## [Rh(C2H7NO)(H2O)4]³⁺ complex in water, octahedral, singlet, ligand bound by 1 alcohol OH and 1 amine N, protonated at coordinated alcohol O; ligand, in any protonation state: ethanolamine
B3LYP-D4/C-PCM with no outer waters results
remark: a structure keeps a stray imaginary mode
distance from the Rh center to the coordinated amine nitrogen: 2.028 angstrom
length of the Rh–OH bond to the ligand's alcohol group: 2.039 angstrom
distance from Rh to the nearest coordinated water oxygen: 2.047 angstrom
longest Rh–OH2 bond length: 2.102 angstrom